Calculated properties

Calculations on a Zn atom (bonded to 4 O; to 5 O without the defect; 2.92 Å from the defect) at an O vacancy (charge +2; the missing O was bonded to 2 In and 1 Ga; nearest metals Ga at 2.1 Å, In at 2.4 Å, In at 2.4 Å, Zn at 2.9 Å and In at 3.5 Å) in amorphous mixed oxide of indium, gallium and zinc in the atomic proportions 10:1:1 with DFT (r2SCAN) (remark: not checked against measurements; a learned potential made the glass; without the cell's charged background, about 0.2 eV higher per unit of positive charge; with the core hole its sign may differ) yield an initial-state zinc 1s core-electron binding energy minus its mean value in the film without defects of -0.51 eV and an initial-state Zn 1s core-level shift (CLS) from the same atom's binding energy in the pristine structure of -0.02 eV.
With DFT (r2SCAN), we obtain for a Zn atom (bonded to 4 O; 3.49 Å from the defect) at an O vacancy (charge 0; the missing O was bonded to 1 Ga and 3 Zn; nearest metals Zn at 1.5 Å, Ga at 1.6 Å, Zn at 2.0 Å, Zn at 2.7 Å and Zn at 3.5 Å) in amorphous In-Ga-Zn oxide (In:Ga:Zn = 1:3:6) (remark: not checked against measurements; a learned potential made the glass; with the core hole its sign may differ) an initial-state zinc 1s core-electron binding energy minus its mean value in the film without defects of 0.23 eV and an initial-state Zn 1s core-level shift (CLS) from the same atom's binding energy in the pristine structure of 0.22 eV.
With DFT (r2SCAN), we obtain for a Zn atom (bonded to 4 O; 2.37 Å from the defect) at interstitial H (charge -1; as a hydroxyl; nearest metals Zn at 2.4 Å, Ga at 2.4 Å, Ga at 2.4 Å, Zn at 2.5 Å and Ga at 2.6 Å) in amorphous oxide of Ga and Zn in the atomic ratio 2:1 (remark: not checked against measurements; a learned potential made the glass; metals trap two of the electrons; includes a lasting rearrangement of the glass; without the cell's charged background, about 0.2 eV higher per unit of positive charge; with the core hole its sign may differ) an initial-state zinc 1s core-electron binding energy minus its mean value in the film without defects of 0.33 eV and an initial-state Zn 1s core-level shift (CLS) from the same atom's binding energy in the pristine structure of 0.91 eV.
Calculations on a Zn atom (bonded to 4 O; 3.75 Å from the defect) at an O vacancy (charge 0; the missing O was bonded to 2 Ga and 1 Zn; nearest metals Zn at 1.5 Å, Ga at 1.9 Å, Ga at 2.4 Å, Zn at 3.2 Å and Zn at 3.4 Å) in amorphous oxide of Ga and Zn in the atomic ratio 1:2 with DFT (r2SCAN) (remark: not checked against measurements; a learned potential made the glass; with the core hole its sign may differ) yield an initial-state zinc 1s core-electron binding energy minus its mean value in the film without defects of 0.51 eV and an initial-state Zn 1s core-level shift (CLS) from the same atom's binding energy in the pristine structure of 0.06 eV.